r2SCAN+rVV10 predicts that the reaction SiMe3Cl → SiMe3* + Cl* (SiMe3Cl = chlorotrimethylsilane) on bare Mo(110) slab (supercell area of 1.12 nm²) has a d_TS(Si–Cl) of the bond cleaved in the reaction of 2.39 Å, a lower bound on the imaginary frequency of the transition state of 172 1/cm and a zero-point energy correction to the transition-state energy relative to the separated reactants of -0.04 eV.